formula & space group & system & method & remark & result \\
\hline
SiO2 & C2, #5 & biaxially strained by -1.6% in the (010) plane & SevenNet-0+D3(BJ) (machine-learned potential) & - & strain energy E_s 1.763 meV per atom; direction-averaged in-plane stress σ_ip (positive for tension) -1.198 GPa \\
HP-Bi2O3 & - & biaxially strained by +1.6% in the (0001) plane & PBEsol & - & strain energy E_s 2.887 meV per atom; direction-averaged in-plane stress σ_ip (positive for tension) 1.769 GPa \\
GaAlN2 & Pmmn & +1.5% shear strain between [010] and [001] & PBEsol & - & strain energy E_s 1.593 meV per atom; shear stress 3.840 GPa \\
GaAlB2N4 & Cm, #8 & biaxially strained by -2.4% in the (100) plane & TM & doubtful: the cell isn't fully relaxed & strain energy E_s 19.18 meV per atom; direction-averaged in-plane stress σ_ip (positive for tension) -15.95 GPa \\
Y2BiO2 & I4/mmm & -2.4% biaxial strain in the (100) plane & HSE06 & doubtful & strain energy E_s 8.535 meV per atom \\
TaNbMo8 & Cmmm, #65 & +2% equibiaxial strain in (001), other strain components zero & PBEsol & - & strain energy E_s 21.40 meV per atom; direction-averaged in-plane stress σ_ip (positive for tension) 10.50 GPa \\
Bi2Sb2S3Te3 & R-3m, #166 & +6.75% [1-100]/[0001] shear strain & PET-MAD-S 1.6+D3(BJ) (machine-learned potential) & - & strain energy E_s 8.680 meV per atom; shear stress 1.379 GPa \\
α-Sn & Fd-3m & +4.5% shear strain between [110] and [001] & GFN1-xTB (tight binding) & - & strain energy E_s 6.255 meV per atom; shear stress 1.144 GPa \\
chalcopyrite AgGaS2 & I-42d, #122 & +3% equibiaxial strain in (110), other strain components zero & r2SCAN & - & strain energy E_s 17.26 meV per atom; direction-averaged in-plane stress σ_ip (positive for tension) 4.003 GPa \\
Sc2Se3 & Pnma & +3% biaxial strain in the (001) plane & r2SCAN & - & strain energy E_s 15.44 meV per atom; direction-averaged in-plane stress σ_ip (positive for tension) 3.676 GPa \\
CrAs2 & C2/m & +3% uniaxial strain along [001] & PET-OMat-S (machine-learned potential) & - & strain energy E_s 8.701 meV per atom; uniaxial tensile stress (negative in compression) 5.898 GPa \\
RbCl2F & P4/mmm, #123 & +0.5% strain applied along the [100] axis & vdW-DF-C09 & - & strain energy E_s 0.053 meV per atom; uniaxial tensile stress (negative in compression) 0.136 GPa \\
Rb2Li2ThO4 & C2/m, #12 & +2.25% equibiaxial strain in (010), other strain components zero & MACE-MPA-0 (machine-learned potential) & - & strain energy E_s 5.918 meV per atom; direction-averaged in-plane stress σ_ip (positive for tension) 2.332 GPa \\
ScAlN2 & Pmc21 & +0.75% uniaxial strain along [010] & PET-MAD-S 1.6 (machine-learned potential) & doubtful: it relaxed to a cell whose proportions differ from the given one's by over 8% & strain energy E_s 0.342 meV per atom; uniaxial tensile stress (negative in compression) 1.044 GPa \\
Al4PAs2Sb & R3m & +2% uniaxial strain along [0001] & r2SCAN & - & strain energy E_s 3.949 meV per atom; uniaxial tensile stress (negative in compression) 2.655 GPa \\
SrGa4O7 & C2/c, #15 & +1.5% strain applied along the [010] axis & CHGNet 0.3.0 (machine-learned potential) & - & strain energy E_s 0.851 meV per atom; uniaxial tensile stress (negative in compression) 1.223 GPa \\
Hf3Al2B4 & R32, #155 & -0.8% strain applied along the [1-100] axis & PET-OMAD-S (machine-learned potential) & - & strain energy E_s 0.653 meV per atom; uniaxial tensile stress (negative in compression) -2.165 GPa \\
NaBiHf2O6 & Imm2, #44 & under uniaxial strain of +2% in the [001] direction, other dimensions fixed & PBEsol & - & strain energy E_s 3.690 meV per atom; uniaxial tensile stress (negative in compression) 4.332 GPa \\
Na4ZnAs2 & R-3m & -0.8% biaxial strain in the (0001) plane & PBEsol & - & strain energy E_s 0.572 meV per atom; direction-averaged in-plane stress σ_ip (positive for tension) -0.439 GPa \\
CdGa4Bi4Te & R3m, #160 & biaxially strained by +1.5% in the (11-20) plane & HSE06 & - & strain energy E_s 3.764 meV per atom; direction-averaged in-plane stress σ_ip (positive for tension) 1.256 GPa \\
Co6Zn3Si2Ge & Cmmm, #65 & biaxially strained by +1% in the (001) plane & SevenNet-0 (machine-learned potential) & - & strain energy E_s 1.103 meV per atom; direction-averaged in-plane stress σ_ip (positive for tension) 1.553 GPa \\
zinc blende BeSe & F-43m, #216 & biaxially strained by -0.5% in the (001) plane & LDA & - & strain energy E_s 0.384 meV per atom; direction-averaged in-plane stress σ_ip (positive for tension) -0.755 GPa \\
cinnabar-type HgTe & - & biaxially strained by -1% in the (11-20) plane & AM05 & - & strain energy E_s 1.409 meV per atom; direction-averaged in-plane stress σ_ip (positive for tension) -0.829 GPa \\
Ag3PS4 & Pmn21, #31 & +1.5% equibiaxial strain in (001), other strain components zero & LDA & - & strain energy E_s 4.492 meV per atom; direction-averaged in-plane stress σ_ip (positive for tension) 2.309 GPa \\
wurtzite InN & P63mc & +3% uniaxial strain along [1-100], other dimensions held & GFN1-xTB (tight binding) & - & strain energy E_s 5.584 meV per atom; uniaxial tensile stress (negative in compression) 3.370 GPa \\
zinc-blende CdS & F-43m & -1% uniaxial strain along [001] & rVV10 & - & strain energy E_s 0.222 meV per atom; uniaxial tensile stress (negative in compression) -0.224 GPa \\
BeCu2SiS4 & I-42m, #121 & biaxially strained by +1% in the (100) plane & PET-MAD-S 1.6 (machine-learned potential) & - & strain energy E_s 1.181 meV per atom; direction-averaged in-plane stress σ_ip (positive for tension) 1.141 GPa \\
In4Sb3P & Cm, #8 & under uniaxial strain of +2% in the [001] direction, other dimensions fixed & r2SCAN & - & strain energy E_s 3.151 meV per atom; uniaxial tensile stress (negative in compression) 1.548 GPa \\
InGa2AlAs4 & Amm2 & -1% uniaxial strain along [100] & PBEsol & - & strain energy E_s 0.743 meV per atom; uniaxial tensile stress (negative in compression) -0.996 GPa \\
Ti3InN & Pm-3m & +1.5% uniaxial strain along [001] & r2SCAN & - & strain energy E_s -2.474 meV per atom; uniaxial tensile stress (negative in compression) -1.798 GPa \\
InAl3PSb3 & R3m, #160 & -1% strain applied along the [11-20] axis & AM05 & - & strain energy E_s 0.722 meV per atom; uniaxial tensile stress (negative in compression) -0.811 GPa \\
Sn3S2Se4 & P3m1, #156 & -0.5% strain applied along the [0001] axis & r²SCAN+D3(BJ) & - & strain energy E_s 0.055 meV per atom; uniaxial tensile stress (negative in compression) -0.134 GPa \\